Task: estimate the r²SCAN result for the (100) surface of NbWB (Cmcm) (4.9 Å film).
Answer: specific surface energy 4.15 J/m2

Task: estimate the PBEsol result for a chlorine dopant on an oxygen site (4-fold site) in Mo1 N2 Na4 O2 (P1̄) (substituted fraction x = 1/8).
Answer: substitution energy E_sub 2.67 eV

Task: estimate the HSE06 result for Ge substituting for Si in Hf6NiSi2 (P-62m) (1 in 6).
Answer: DOS within ~0.4 eV of EF 0.592 states/eV per atom

Q: What does r²SCAN give for a gallium dopant on an iron site in beta-FeSO₄ (substituted fraction x = 1/8)?
A: The net spin magnetization integrated over the cell is 27 Bohr magnetons and the largest local spin magnetic moment μ_spin is 3.464 Bohr magnetons.

Task: estimate the HSE06+D3 result for Ag1 Ga1 P2 S5 Se1 (P1).
Answer: density 3.729 g/cm³, avg. NN distance rNN 2.151 Å, a 6.053 Å, lattice parameter b 6.106 Å, lattice parameter c 6.907 Å and mean S NN distance 2.022 Å

Task: estimate the r2SCAN+D3(BJ) result for a neutral interstitial carbon atom in Si7 Zr10 (P3̄1m) (34-site supercell, μ_Si at the Si-rich limit).
Answer: formation energy -1.02 eV

Task: estimate the LDA result for a neutral P-on-Se antisite in Ti4C2PSe (P-6m2) (32-atom cell, from the pure elements) (remark: doubtful: it includes the strain energy of another functional's geometry).
Answer: formation energy 0.57 eV

Q: What does TASK give for Hf substituting for Mg in orthorhombic MgSiN2 (Pna21) (1 in 8)?
A: The net spin magnetization integrated over the cell is 2 Bohr magnetons and the largest local spin magnetic moment μ_spin is 1.173 Bohr magnetons.

Task: estimate the HSE06 result for Cu3 Ge4 Pt1 Sr2 (C222).
Answer: DOS within ~0.4 eV of EF 0.345 states/eV per atom

Q: What does HSE06 give for Co1 Fe1 Ni1 Pt1 (I4̄m2)?
A: The calculated bandgap is 0.00 eV.

Task: estimate the HISS result for K1 Na1 Rb1 Sb1 (P3̄m1).
Answer: calculated bandgap 1.10 eV

Q: What does PBEsol give for a neutral phosphorus-on-aluminum antisite defect (site 1 of 6) in Al6 As1 P3 Sb2 (P3m1) (48-atom supercell)?
A: The calculated HOMO-LUMO gap is 0.081 eV.

Q: What does SG4 give for a (100)-oriented surface of Al4 La1 Nb2 (I4/mmm) (7.0 Å thick layer)?
A: The DOS within ~0.2 eV of EF is 0.811 states/eV per atom.

Q: What does HSE06 give for Al4 In1 P5 (I4̄) (remark: doubtful)?
A: The effective mass of electrons is 0.32 m₀.

Q: What does PET-OMAD-S (machine-learned potential) give for a neutral tellurium-on-silicon antisite defect in P1 Si1 Te2 Y4 (P2/m) (32-atom cell, μi = μi(pure element))?
A: The formation energy is -1.04 eV.

Task: estimate the HSE03 result for a (100)-oriented surface of Co1 Ni1 Ru1 (I4mm) (10.2 Å thick layer) (remark: doubtful: it includes the strain energy of another functional's geometry).
Answer: specific surface energy 2.13 J/m2